Simulation summary

Compound  Symmetry  Case  Functional  Remark  Mean electron effective mass [electron masses]
half-Heusler CoTiSb  -  at a pressure of 4 GPa  DFT (PBEsol)  -  2.02
ScH<sub>2</sub>F  P4/mmm  -  SCAN  -  0.92
ordered Ge<sub>1.5</sub>Si<sub>1.5</sub>N<sub>4</sub>  P-6  -  DFT (PBEsol)  -  0.36
LaTaO4  P-4m2  -  DFT (PBE)  doubtful  0.84
GaBP<sub>2</sub>  P-4m2  -  revPBE+D3(BJ)  -  0.36
CrO<sub>3</sub>  Ama2  uniaxial strain ∥ [100]: +2%  DFT (r2SCAN)  doubtful  5.01
TaSb<sub>2</sub>VO<sub>10</sub>  Amm2  -  DFT (PBEsol)  doubtful: the differences between the cells may be largely numerical noise or rounding  0.49
Cu2InAlO4  C2/m  -  AM05+U  -  0.43